{"formula": "Ga3PAsSb", "sg": "P3m1, trigonal", "case": "Bi_Sb, 1 of 4 replaced", "xc": "PBE+D3(BJ)", "remark": "doubtful: it includes the strain energy of another functional's geometry", "substitution energy E_sub [eV]": 0.55}
{"formula": "SnGeSe4", "sg": "P-3m1, trigonal", "case": "Ga_Sn, 1 of 4 replaced", "xc": "PBE+D3(BJ)", "substitution energy E_sub [eV]": 0.27}
{"formula": "YB2C2", "sg": "P4/mbm, tetragonal", "case": "Cl_B, 1 of 16 replaced", "xc": "PBEsol", "substitution energy E_sub [eV]": 5.43}
{"formula": "Mo2Se2TeS", "case": "Ta substituting for Mo (next to 2 Mo, 2 S, 3 Se and 1 Te) in a sheet, 1 in 12", "xc": "PBE", "substitution energy E_sub [eV]": -0.52}
{"formula": "WTaS4", "sg": "P-6m2, hexagonal", "case": "Sb_S (next to 3 W), 1 of 16 replaced", "xc": "SevenNet-l3i5 (machine-learned potential)", "remark": "doubtful: it includes the strain energy of another functional's geometry", "substitution energy E_sub [eV]": 1.78}
{"formula": "Mo2SeTe3", "sg": "P3m1, trigonal", "case": "Bi_Te (site 1 of 3), 1 of 12 replaced", "xc": "PET-MAD-S 1.6 (machine-learned potential)", "remark": "doubtful: it includes the strain energy of another functional's geometry", "substitution energy E_sub [eV]": 1.02}
{"formula": "Mg3SSeTe", "sg": "Imm2, orthorhombic", "case": "Br_S, 1 of 5 replaced", "xc": "r2SCAN", "substitution energy E_sub [eV]": 2.04}
{"formula": "AuCuSb2", "sg": "P-3m1, trigonal", "case": "Ag_Cu, 1 of 9 replaced", "xc": "PBE", "remark": "doubtful: it includes the strain energy of another functional's geometry", "substitution energy E_sub [eV]": 0.25}